With DFT (PBEsol), we obtain for the (110) face of L21 TaNi2Al (10.5 Å thick film) a work function of 4.51 eV.
With DFT (PBEsol), we obtain for the (101) face of L10 VRh (6.5 Å thick film) a surface formation energy of 2.65 J/m^2.
Calculations on the (11-20) face of rhombohedral SrMgAuAg (R3m, No. 160) (11.7 Å thick film) with hybrid DFT (HSE06) (remark: doubtful: it includes the strain energy of another functional's geometry) yield a surface formation energy of 0.71 J/m^2.
Calculations on W substituting for Ta in TiTa2Ru6Al3 (P-3m1) (25% W) with DFT (PBEsol) yield a density of electronic states g(E) within roughly 0.4 eV on either side of the Fermi level of 0.358 states/eV per atom.